Calculated properties

formula  space group  theory  theoretical spin-orbit-corrected G0W0 minimum direct gap [eV]  lowest direct bandgap relative to the fundamental bandgap (one-shot GW with spin-orbit interaction) [eV]
Sr4SiTeSe  I2_12_12_1  G0W0 from r2SCAN (with r2SCAN's spin-orbit coupling added)  1.62  0.00
zincblende cadmium sulfide  F-43m  G0W0 from r2SCAN (with r2SCAN's spin-orbit coupling added)  2.31  0.00
La4O4SeS2  Amm2  G0W0 from r2SCAN (with r2SCAN's spin-orbit coupling added)  3.68  0.00
MgHgZn2Te4  I-4  G0W0 from r2SCAN (with r2SCAN's spin-orbit coupling added)  1.76  0.00
Zn4InAlAs2Se4  C2  G0W0 from r2SCAN (with r2SCAN's spin-orbit coupling added)  2.12  0.00
HfGe3O8  P2/c  G0W0 from r2SCAN (with r2SCAN's spin-orbit coupling added)  5.35  0.00
CaY4O4TeF4  P4/mmm  G0W0 from r2SCAN (with r2SCAN's spin-orbit coupling added)  3.72  1.23
Tl2ZnTe2  Ibam  G0W0 from r2SCAN (with r2SCAN's spin-orbit coupling added)  1.51  0.46
Tl2Si2O7  C2/m  G0W0 from r2SCAN (with r2SCAN's spin-orbit coupling added)  3.73  0.58
WTeSe  P6_3mc  G0W0 from r2SCAN (with r2SCAN's spin-orbit coupling added)  1.40  0.31
MgCdAsCl  I2_12_12_1  G0W0 from r2SCAN (with r2SCAN's spin-orbit coupling added)  2.52  0.19
Na3Bi3Se4S2  P-3m1  G0W0 from r2SCAN (with r2SCAN's spin-orbit coupling added)  1.32  0.20